First-principles data

* Ca₂Mg₂Cu intermetallic [R3̄m]: HISS computed band gap 0.0 eV
* Sr4RhAg2, (110) film, about 13 Å thick (on the ordered crystal's own axes), with Na for the outermost Sr: HSE06 workfunction 2.7 eV
* MoIr₂Al₈ intermetallic [Immm], neutral vacant molybdenum site, 44-atom simulation cell: r²SCAN average outward displacement of the defect's nearest neighbors -0.110 Å, largest displacement magnitude among host-lattice atoms 0.160 Å
* TaSn intermetallic [P2₁3]: HSE06 electronic density of states near the Fermi level (within about 0.2 eV) 0.270 states/eV per atom
* BiSbSe₂Te [R3m], ultrathin sheet, 2L: rev-vdW-DF2 ionization potential (IP) 5.6 eV
* Mg₄SeTe₇Zn₄ [Pmm2]: LDA electron effective mass 0.13 mₑ
* ullmannite-type BiIrTe, neutral vacant iridium site, 48-atom simulation cell: r²SCAN average outward displacement of the defect's nearest neighbors 0.001 Å, largest displacement magnitude among host-lattice atoms 0.061 Å
* Hf₂Ni₂Ga intermetallic, film, in (101) orientation,, thickness ≈ 12 Å, indices referred to the ordered cell, Co substituted for the outermost Ni: PBEsol electronic density of states near the Fermi level (within about 0.2 eV) 0.732 states/eV per atom
* Sc₆ZnBi₂ intermetallic [P6̄2m]: PBEsol electronic density of states near the Fermi level (within about 0.2 eV) 1.547 states/eV per atom, Hill shear modulus 43.73 GPa, aggregate Young's modulus Y (VRH) 109.1 GPa, single-crystal elastic constant C11 135.2 GPa, single-crystal elastic constant C12 48.97 GPa, single-crystal elastic constant C13 46.39 GPa
* HgSSeZn [Cm]: r²SCAN ΔHf -0.5 eV/atom
* (110)-oriented GeO₂ surface [C2/m], 11.3 Å slab: HISS (remark: doubtful: it includes the strain energy of another functional's geometry) surface energy 1.9 J/m2
* D022 Pd₃Ta, iridium replacing tantalum, sublattice concentration 1/9: MS-PBEl electronic density of states near the Fermi level (within about 0.4 eV) 0.448 states/eV per atom